Computed values

According to HSE06 on r2SCAN geometries, an O atom (bonded to 2 In and 1 Ga; 3.15 Å from the defect) at interstitial H (charge -1; as H on metal; nearest metals In at 1.9 Å, In at 2.3 Å, Ga at 3.2 Å, In at 3.2 Å and In at 3.3 Å) in low-density a-InGaZnO4 model with ρ = 5.53 g·cm⁻³ (remark: such values missed their lab check; a learned potential made the glass; usually not the lowest form at this charge) has a C_Q (e²qQ/h) of ¹⁷O of 4.95 MHz.